According to HSE06 hybrid DFT, an yttrium–nitrogen defect pair (Y_Hf–N_O) in orthorhombic hafnium oxide HfO2 (space group Pca2_1) (in its lowest form at each charge) (remark: not checked against measurements) has a change in formation energy at a hydrostatic volume change of -1.5% (charge 0) of 219 meV, a change in formation energy at a hydrostatic volume change of +1.5% (charge 0) of -214 meV, a change in formation energy at -2% biaxial strain in the (001) plane (charge 0) of 305 meV, a change in formation energy at +2% biaxial strain in the (001) plane (charge 0) of -300 meV, a change in formation energy at -1% strain under uniaxial stress along [100] (charge 0) of -32 meV and a change in formation energy at +1% strain under uniaxial stress along [100] (charge 0) of 27 meV.